{"compound": "Hf₂Ti₂CN₃", "space_group": "No. 160", "system": "neutral vacancy on the hafnium sublattice (V_Hf) (next to 6 N), pure-element reservoirs, 32-atom supercell", "method": "PET-OMat-S (machine-learned potential)", "formation energy [eV]": 3.15}
{"compound": "ordered In₀.₅Ga₀.₅AlSe₃", "space_group": "No. 146", "system": "neutral hydrogen interstitial (Hᵢ), pure-element reservoirs, 30-atom supercell", "method": "PBE+D3(BJ)", "remark": "doubtful: it includes the strain energy of another functional's geometry", "formation energy [eV]": 1.13}
{"compound": "In₄NPAs₂", "space_group": "No. 160", "system": "neutral vacancy on the indium sublattice (V_In) (next to 1 N), pure-element reservoirs, 32-atom supercell", "method": "r²SCAN", "formation energy [eV]": 4.63}
{"compound": "TiSTe", "system": "neutral vacancy on the tellurium sublattice (V_Te) in a sheet, biaxial strain ε_∥ = +3%, cell size 36 atoms, pure-element references", "method": "PBEsol", "formation energy [eV]": 1.60}
{"compound": "Sn3Si3N8", "space_group": "P-6", "system": "neutral N vacancy (next to 3 Sn), 28-atom cell, from the pure elements", "method": "MACE-MPA-0 (machine-learned potential)", "remark": "doubtful: the cell's symmetry or starting geometry may have kept it from a lower structure", "formation energy [eV]": 0.55}
{"compound": "ScInAlN₃", "space_group": "No. 156", "system": "neutral vacancy on the indium sublattice (V_In), pure-element reservoirs, 24-atom supercell", "method": "LDA", "formation energy [eV]": 4.55}
{"compound": "Cd2SeTe", "space_group": "R3m", "system": "neutral Cd-on-Te antisite, 28-atom cell, from the pure elements", "method": "PBE", "remark": "doubtful: it includes the strain energy of another functional's geometry", "formation energy [eV]": 2.63}
{"compound": "ScInAl2O6", "space_group": "R3", "system": "neutral In vacancy, 40-atom cell, from the pure elements", "method": "PBE", "remark": "doubtful: it includes the strain energy of another functional's geometry", "formation energy [eV]": 6.83}
{"compound": "GaAlO3", "space_group": "R32", "system": "neutral Al vacancy, 40-atom cell, from the pure elements", "method": "r²SCAN", "formation energy [eV]": 12.95}
{"compound": "ordered In₀.₅Ga₀.₅N", "space_group": "No. 156", "system": "neutral vacancy on the nitrogen sublattice (V_N) (next to 1 Ga and 3 In), 32-atom supercell, +1.5% in-plane biaxial strain, (0001)-oriented in the ordered crystal's frame, pure-element reservoirs", "method": "PBEsol", "formation energy [eV]": 1.77}
{"compound": "LiInSe2", "space_group": "Pna21", "system": "neutral In vacancy, 32-atom cell, from the pure elements", "method": "PET-OMat-S+D3(BJ) (machine-learned potential)", "formation energy [eV]": 4.11}
{"compound": "ilmenite-type LiTaO3", "space_group": "R-3", "system": "neutral Li interstitial, 40-atom cell, from the pure elements", "method": "PBE", "formation energy [eV]": 0.07}